Calculated properties

PBEsol on rescaled r2SCAN geometries run on MoSi2 [I4/mmm], decohesion at a (001) layer of carbon atoms substituting for silicon, C11b structure, 2.44 C per nm² or 1 per 4 primitive cells of the plane, neutral cell, cut between atomic planes 1.33 Å apart, with Si outermost on both sides (remark: not checked against measurements) finished: change in relaxed ideal work of fracture per C atom (energy at the new surface minus that in the bulk, negative if embrittling) = -2.20 eV, relative change in relaxed work of separation with respect to the pure crystal = -16.4 %, energy per unit cross-sectional area to cleave into two relaxed surfaces = 4.41 J/m²
RPBE on rescaled r2SCAN geometries run on CoSi2 [Fm-3m], cleavage through a sheet of interstitial C in the (111) plane, fluorite-type structure, 2.05 C per nm² or 1 per 4 primitive cells of the plane, neutral cell, cut between atomic planes 1.53 Å apart, with Si outermost on both sides (remark: not checked against measurements) finished: change in relaxed ideal work of fracture per C atom (energy at the new surface minus that in the bulk, negative if embrittling) = -0.92 eV, relative change in relaxed work of separation with respect to the pure crystal = -11.2 %, energy per unit cross-sectional area to cleave into two relaxed surfaces = 2.33 J/m²